Computed values

Task: estimate the r2SCAN meta-GGA result for rhombohedral Zn₂AlCr₃Te₈ (R3̄m, rhombohedral).
Answer: enthalpy of formation -0.50 eV atom⁻¹

Task: estimate the HSE06 hybrid DFT result for rhombohedral HgPd₂F₆ (R3, rhombohedral).
Answer: enthalpy of formation -1.36 eV atom⁻¹

Task: estimate the r2SCAN meta-GGA result for orthorhombic VFe₂B₂ (Pmmn, orthorhombic).
Answer: enthalpy of formation -0.47 eV atom⁻¹

Q: What does r2SCAN meta-GGA give for NaHf2N3 (Immm)?
A: The enthalpy of formation is -1.62 eV atom⁻¹.

Task: estimate the r2SCAN meta-GGA result for Mn2CuBi2 (P-6m2).
Answer: enthalpy of formation 0.14 eV atom⁻¹

Q: What does DFT (PBEsol) give for orthorhombic NbCoSi (Pnma, orthorhombic)?
A: The enthalpy of formation is -0.81 eV atom⁻¹.

Q: What does r²SCAN+rVV10 give for orthorhombic CdBrF (Pmmn, orthorhombic)?
A: The enthalpy of formation is -1.73 eV atom⁻¹.

Task: estimate the r2SCAN meta-GGA result for hexagonal Na₂Au₃In (P6₃/mmc, hexagonal).
Answer: enthalpy of formation -0.36 eV atom⁻¹

Q: What does r2SCAN meta-GGA give for K₂NaCuF₆ elpasolite?
A: The enthalpy of formation is -2.60 eV atom⁻¹.

Q: What does r2SCAN meta-GGA give for monoclinic Cs₃InH₆ (C2/m, monoclinic)?
A: The enthalpy of formation is -0.17 eV atom⁻¹.

Task: estimate the DFT (PBE) result for BaIn2Sn4 (Cc).
Answer: enthalpy of formation -0.23 eV atom⁻¹

Q: What does r2SCAN meta-GGA give for trigonal NaMgAlF₆ (P3̄1c, trigonal)?
A: The enthalpy of formation is -3.68 eV atom⁻¹.